Calculated properties

When AuSrO2 (C2/m) (-0.5% uniaxial strain along [010]) is calculated with DFT (PBEsol), the volume per atom is 15.5 Å3/atom. When GaNiMg2O6 (R3) (-0.5% biaxial strain in the (0001) plane) is calculated with DFT (PBEsol), the magnetization M is 0.10 Bohr magnetons per atom. We ran TPSS on SnGa3Zn4Sr2 (P-4m2) and found that its calculated band gap is 0.00 eV. We ran vdW-DF-C09 on Au5Ag4Bi (P3m1) (remark: doubtful: it includes the strain energy of another functional's geometry) and found that its heat of formation is 0.23 eV per atom. We ran BLYP on Zn4Cu4ScYSr2 (C2/m) and found that its density of electronic states g(E) within roughly 0.4 eV on either side of the Fermi level is 0.740 states/eV per atom. We ran TM on Sn2Ag5 (P-1) (-1.6% biaxial strain in the (010) plane) and found that its calculated band gap is 0.00 eV. When La4AlSiNO8 (P21/c) is calculated with MACE-MPA-0 (machine-learned potential), the heat of formation is -3.30 eV per atom. We ran DFT-LDA on Nb2O5 (C2/m) (remark: doubtful: a label or description may not fit the structure that was computed) and found that its calculated band gap is 2.65 eV. Measurements on Nb2O5 (phase not stated) find a band gap of 3.4 eV (n-type). When NbScSr2O6 (P4/mbm) is calculated with r2SCAN meta-GGA, the energy relative to the I4/m ordering is 60.96 meV/atom. When TiNi3 (R-3m) is calculated with PET-OMat-S (machine-learned potential), the bulk elastic modulus is 196 GPa. We ran MACE-MPA-0 (machine-learned potential) on Al5IrNiCo2Ru (Amm2) and found that its volume per atom is 12.6 Å3/atom. We ran DFT (PBEsol) on LaInGeN2O2 (P3m1) (on the lattice of LaYGeN2O2) and found that its single-crystal elastic constant C11 is 94.46 GPa, its single-crystal elastic constant C12 is 92.17 GPa, its single-crystal elastic constant C13 is 70.08 GPa, its single-crystal elastic constant C33 is 193.9 GPa and its single-crystal elastic constant C44 is -1.57 GPa. When Ta2AlScO8 (I-4) is calculated with DFT (PBEsol), the hole conductivity effective mass (directional harmonic mean) is 1.365 m_0. We ran HSE06 hybrid DFT on Al3LaMg4 (P4/mmm) and found that its single-crystal elastic constant C33 is 87.61 GPa, its single-crystal elastic constant C44 is 32.71 GPa, its Poisson's ratio νH in the Hill approximation is 0.243, its longitudinal sound velocity vl (polycrystalline) is 5.741 km/s, its transverse elastic wave velocity in the polycrystal is 3.344 km/s and its Debye temperature derived from elastic moduli is 382.4 K. When Cu7Ru (Fm-3m) is calculated with DFT-LDA (remark: doubtful: it includes the strain energy of another functional's geometry), the heat of formation is 0.19 eV per atom. We ran TM on CO2 (P42/mnm) (remark: doubtful: it includes the strain energy of another functional's geometry) and found that its heat of formation is -1.30 eV per atom.